Calculated properties

1. ordered Sr$_{0.5}$Ca$_{0.5}$Si$_2$ (P$\bar{3}$m1), Na$_\text{Ca}$ defect, 1 in 4: HSE06 hybrid DFT (remark: doubtful: it includes the strain energy of another functional's geometry) ΔE$_{sub}$ 1.25 eV
2. CuBC$_4$N$_4$ (P$\bar{4}$3m), Sb$_\text{Cu}$ defect, 1 in 4: r2SCAN meta-GGA ΔE$_{sub}$ 3.28 eV
3. Cu$_2$ZnSnS$_4$ (copper zinc tin sulfide) (I$\bar{4}$2m), Ru$_\text{Zn}$ defect, 1 in 5: DFT-LDA (remark: doubtful: it includes the strain energy of another functional's geometry) ΔE$_{sub}$ 2.50 eV
4. Mg2Ge (P31m), Pb substituting for Mg (4-fold site), 1 in 18: DFT-LDA (remark: doubtful: it includes the strain energy of another functional's geometry) ΔE$_{sub}$ 1.45 eV
5. full-Heusler TiMn$_2$Al, In$_\text{Al}$ defect, 1 in 8: vdW-DF-cx (remark: doubtful: it includes the strain energy of another functional's geometry) ΔE$_{sub}$ 1.35 eV
6. Li2CaGe (Fm-3m), Zn substituting for Li, 1 in 32: SevenNet-0 (machine-learned potential) ΔE$_{sub}$ 0.17 eV
7. intermetallic RuRhGa$_2$ (P4/mmm), Au$_\text{Rh}$ defect, 1 in 8: r2SCAN meta-GGA ΔE$_{sub}$ 1.31 eV
8. Fe$_3$Al$_2$Si$_3$ (iron aluminum silicide) (P$\bar{1}$), Ta$_\text{Al}$ defect (13-fold site), 1 in 8: DFT (PBEsol) (remark: doubtful: the cell isn't fully relaxed) ΔE$_{sub}$ 1.48 eV
9. Fr3Cu3As2 (R-3m), Sb substituting for As, 1 in 8: DFT (PBEsol) ΔE$_{sub}$ 0.22 eV
10. Ga$_3$NPAs (Cm), Sb$_\text{As}$ defect (site 1 of 2), 1 in 6: DFT-LDA (remark: doubtful: it includes the strain energy of another functional's geometry) ΔE$_{sub}$ 0.97 eV
11. Ta$_5$AlSi$_2$ (tantalum aluminum silicide) (Fmmm), Sn$_\text{Al}$ defect, 1 in 4: DFT (PBEsol) ΔE$_{sub}$ 0.59 eV
12. Ag$_2$BiO$_3$ (silver bismuth oxide) (Pnn2), Hg$_\text{Ag}$ defect (3-fold site), 1 in 8: SOGGA (remark: doubtful: it includes the strain energy of another functional's geometry) ΔE$_{sub}$ 0.00 eV
13. Mg$_2$Cd$_3$STe$_4$ (Cm), Au$_\text{Mg}$ defect, 1 in 6: HSE06 hybrid DFT (remark: doubtful: it includes the strain energy of another functional's geometry) ΔE$_{sub}$ 3.18 eV
14. intermetallic AgCu$_7$ (P2/m), Li$_\text{Cu}$ defect (site 5 of 5), 1 in 28: BEEF-vdW (remark: doubtful: it includes the strain energy of another functional's geometry) ΔE$_{sub}$ -0.40 eV
15. Sn$_3$Ge$_4$S$_3$Se$_4$ (Cm), Al$_\text{Ge}$ defect (site 2 of 4), 1 in 12: rev-vdW-DF2 (remark: doubtful: it includes the strain energy of another functional's geometry) ΔE$_{sub}$ -0.29 eV
16. Cu$_2$O (copper oxide) (Pn$\bar{3}$m), Cr$_\text{Cu}$ defect, 1 in 16: r2SCAN+rVV10 (remark: doubtful: it includes the strain energy of another functional's geometry) ΔE$_{sub}$ -0.36 eV